Sr₂Ir₂GaSi [P4mm]
functional: LDA
density of states within about 0.4 eV of the Fermi level: 0.476 states/eV per atom

FeRuPt₄ [Cmmm]
functional: GGA-PBEsol
density of states within about 0.4 eV of the Fermi level: 0.987 states/eV per atom
spin polarisation near the Fermi level: 4.81 %
highest zone-centre vibration of the computed cell: 250.0 cm⁻¹
largest spin moment on one atom: 2.988 μB
energy of mixing from RuPt2 and FePt2 in the I4/mmm structure: 8.436 meV/atom

V2S5 [C2/c], on the lattice of Ta2S5
functional: GGA-PBEsol
density of states within about 0.4 eV of the Fermi level: 0.470 states/eV per atom

Mg3Cu4S5Se2 [R3m]
functional: LDA
density of states within about 0.4 eV of the Fermi level: 0.717 states/eV per atom

Ti₂VAlC₂ [P6₃mc]
functional: rev-vdW-DF2
density of states within about 0.4 eV of the Fermi level: 0.418 states/eV per atom

Y10PN [P2/m], +3% biaxial strain in the (001) plane, other dimensions held
functional: HSE06
density of states within about 0.4 eV of the Fermi level: 1.056 states/eV per atom
energy relative to the unstrained cell: 20.24 meV/atom
mean in-plane stress, positive in tension: 3.398 GPa

Hf2ZrTa3Cr6 [Cmmm]
functional: optB88-vdW
density of states within about 0.4 eV of the Fermi level: 1.339 states/eV per atom
spin polarisation near the Fermi level: -33.60 %
largest spin moment on one atom: 1.125 μB

In₄AuAs₅ [Imm2]
functional: LDA
density of states within about 0.4 eV of the Fermi level: 0.404 states/eV per atom

MoCu₂ [Cmcm], using the TiCu₂ cell parameters
functional: r²SCAN
density of states within about 0.4 eV of the Fermi level: 0.788 states/eV per atom
Drude plasma energy (mean over directions): 3.951 eV
resistivity times mean free path, ρλ (mean over directions): 10.69 10⁻¹⁶ Ω m²

Y₄HfZrZn₆ [C2/m]
functional: SG4
density of states within about 0.4 eV of the Fermi level: 0.895 states/eV per atom

In₄Cu₄BiSb₃ [P-43m]
functional: revTPSS
remark: doubtful
density of states within about 0.4 eV of the Fermi level: 0.485 states/eV per atom

Zr2VW [R-3m]
functional: PBEsol+SOC
density of states within about 0.4 eV of the Fermi level: 1.378 states/eV per atom
largest spin moment on one atom: 1.806 μB
largest orbital moment on one atom, in size: 0.052 μB

Ti₃Nb₃C₄Si₂ [P3m1]
functional: rSCAN
density of states within about 0.4 eV of the Fermi level: 0.361 states/eV per atom

V₂Mo₃ [Fmmm]
functional: BEEF-vdW
density of states within about 0.4 eV of the Fermi level: 0.691 states/eV per atom

ZrMo₃S₆Te₂ [P3m1]
functional: r²SCAN+D3(BJ)
density of states within about 0.4 eV of the Fermi level: 0.211 states/eV per atom
shear modulus (Hill average): 28.36 GPa
Young's modulus (Hill average): 71.67 GPa
elastic constant C11: 164.7 GPa
elastic constant C12: 57.23 GPa
elastic constant C13: 11.15 GPa

V₆Mo₃Mn₂Cr [Cmmm]
functional: vdW-DF-C09
density of states within about 0.4 eV of the Fermi level: 0.694 states/eV per atom

ScZrRu2 [I4/mmm]
functional: optB86b-vdW
density of states within about 0.4 eV of the Fermi level: 0.518 states/eV per atom

Y₄Co₄SiGe₃ [I4mm]
functional: r²SCAN
density of states within about 0.4 eV of the Fermi level: 0.766 states/eV per atom
highest zone-centre vibration of the computed cell: 353.1 cm⁻¹

Cd₃HgTl₄Cl₄ [I-42m], (001) in-plane biaxial strain of +1.2%
functional: GGA-PBEsol
remark: doubtful
density of states within about 0.4 eV of the Fermi level: 0.092 states/eV per atom

Co₄Ni₂AlIn₅ [I4/mmm]
functional: vdW-DF-cx
density of states within about 0.4 eV of the Fermi level: 0.724 states/eV per atom

AuIn₂ [Fm-3m]
functional: r²SCAN
density of states within about 0.4 eV of the Fermi level: 0.321 states/eV per atom

karelianite (V₂O₃)
functional: LDA
density of states within about 0.4 eV of the Fermi level: 0.858 states/eV per atom
spin polarisation near the Fermi level: 41.60 %
largest spin moment on one atom: 1.038 μB
expt.: ordered moment = 1.2 μB (for V)

RuIr₃ [P4/mmm], using the FeIr₃ cell parameters
functional: r²SCAN
density of states within about 0.4 eV of the Fermi level: 0.866 states/eV per atom
highest zone-centre vibration of the computed cell: 250.6 cm⁻¹

HfScB4 [P6/mmm], 1 + 1 superlattice
functional: GGA-PBEsol
density of states within about 0.4 eV of the Fermi level: 0.216 states/eV per atom
shear modulus (Hill average): 229.2 GPa
Young's modulus (Hill average): 515.0 GPa
elastic constant C11: 572.5 GPa
elastic constant C12: 53.95 GPa
elastic constant C13: 99.28 GPa